Computed values

a-HfO2 (6.7 OH/nm²), reaction O-H* + HfCp(NMe2)3 → O-Hf(C5H5)(NMe2)2* + HNMe2 (HfCp(NMe2)3 = (cyclopentadienyl)tris(dimethylamido)hafnium) at a full inhibitor layer of 1,2,4-triazole (bound by triazole + OH* → C2H2N3* + H2O; 4.2 per nm²), 10 Pa gas pressure, 1.19 nm² cell by transition-state theory on ωB97M-V//r2SCAN+rVV10 (remark: not checked against measurements; a surface atom is drawn up, over an unknown barrier; from a constrained structure, not a true saddle; one patch of a glass that a learned potential made; with estimated vibrations) → base-10 logarithm of the unimolecular rate constant from the adsorbed state in s⁻¹ at 250 °C -12.2